Calculated properties

CoCuIn2 in P4/mmm, neutral Co vacancy, 32-atom cell; r2SCAN+rVV10; electronic density of states near the Fermi level (within about 0.4 eV): 0.359 states/eV per atom; degree of spin polarisation around EF: -3.89 %; largest local spin magnetic moment μ_spin: 1.364 Bohr magnetons
TaB in Cmcm, Nb substituting for Ta, 12.5% Nb; r2SCAN; electronic density of states near the Fermi level (within about 0.4 eV): 0.202 states/eV per atom
tetragonal Y₄Rh₃Bi₈ in P4̄m2, tetragonal, neutral Y on the Rh site (site 2 of 3), periodic cell with 30 atoms; r2SCAN; electronic density of states near the Fermi level (within about 0.4 eV): 0.596 states/eV per atom
tetragonal Ca₅GaGe₂ in I4/mcm, tetragonal, Si substituting for Ga, on 1 of 4 sublattice sites; HSE06 (remark: doubtful: the average over energy may be far from the value at the Fermi level itself, and can even change the other way); electronic density of states near the Fermi level (within about 0.4 eV): 0.440 states/eV per atom
tetragonal Fe₄CoNi₁₁ in P4/mmm, tetragonal, Pd substituting for Ni (site 1 of 4), dopant: Pd, 9.09%; PBEsol; electronic density of states near the Fermi level (within about 0.4 eV): 0.851 states/eV per atom; degree of spin polarisation around EF: -57.03 %; total spin magnetic moment of the cell: 19.62 Bohr magnetons; largest local spin magnetic moment μ_spin: 2.933 Bohr magnetons
Ti2WMoC3 in P1, Hf substituting for Ti (site 2 of 2), 1 in 8; HSE06; electronic density of states near the Fermi level (within about 0.4 eV): 0.289 states/eV per atom
anti-ThCr2Si2-type Gd₂BiO₂; optB88-vdW+U; electronic density of states near the Fermi level (within about 0.4 eV): 0.129 states/eV per atom; degree of spin polarisation around EF: -0.86 %; largest local spin magnetic moment μ_spin: 6.844 Bohr magnetons
rhombohedral Ti₂AlC in R3m, rhombohedral; optB88-vdW; electronic density of states near the Fermi level (within about 0.4 eV): 0.462 states/eV per atom
Zr2PdAl3 in P63/mmc; HSE06; electronic density of states near the Fermi level (within about 0.4 eV): 0.681 states/eV per atom
monoclinic Ba₂GeTe₅ in Cm, monoclinic; BEEF-vdW; electronic density of states near the Fermi level (within about 0.4 eV): 0.150 states/eV per atom
monoclinic Hf₂Zr₂Co₂In₅ in P2/m, monoclinic, neutral Co on the Zr site, periodic cell with 33 atoms; HSE06; electronic density of states near the Fermi level (within about 0.4 eV): 0.365 states/eV per atom; degree of spin polarisation around EF: 16.10 %; total spin magnetic moment of the cell: 7.229 Bohr magnetons; largest local spin magnetic moment μ_spin: 2.381 Bohr magnetons
monoclinic ordered Zr₀.₅Ti₀.₅Au₃ in C2/m, monoclinic, Nb substituting for Zr, on 1 of 4 sublattice sites; PBEsol; electronic density of states near the Fermi level (within about 0.4 eV): 0.601 states/eV per atom